Calculated properties

the Bethe-Salpeter equation (on r2SCAN's bands) gives Na₅Co₂Al₃O₁₀ (C2/m) a first bright exciton's total oscillator strength of 0.18 per nm³, an exciton singlet–triplet splitting of 718.1 meV, a f_osc (first bright exciton, optimal polarization) of 0.5 per nm³, a BSE binding energy of the lowest singlet exciton of 2.711 eV, an energy of the first bright exciton relative to the lowest singlet exciton of 1526 meV and an energy of the first non-dark singlet exciton relative to the lowest singlet of 1176 meV. the Bethe-Salpeter equation (on r2SCAN's bands) gives cubic perovskite cesium strontium fluoride a first bright exciton's total oscillator strength of 10.66 per nm³, an exciton singlet–triplet splitting of 247.7 meV, a f_osc (first bright exciton, optimal polarization) of 10.7 per nm³, a BSE binding energy of the lowest singlet exciton of 1.348 eV and an energy of the first bright exciton relative to the lowest singlet exciton of 0.000 meV. the Bethe-Salpeter equation (on r2SCAN's bands) predicts that zirconium tetrachloride (P2/c) has a first bright exciton's total oscillator strength of 0.35 per nm³, an exciton singlet–triplet splitting of 236.5 meV, a f_osc (first bright exciton, optimal polarization) of 1.1 per nm³, a BSE binding energy of the lowest singlet exciton of 1.848 eV and an energy of the first bright exciton relative to the lowest singlet of 604 meV. the Bethe-Salpeter equation (on r2SCAN's bands) predicts that K₂BeO₂ (P2₁/c) has a first bright exciton's total oscillator strength of 0.49 per nm³, an exciton singlet–triplet splitting of 127.0 meV, a f_osc (first bright exciton, optimal polarization) of 1.5 per nm³, a BSE binding energy of the lowest singlet exciton of 0.927 eV and an energy of the first bright exciton relative to the lowest singlet exciton of 205 meV.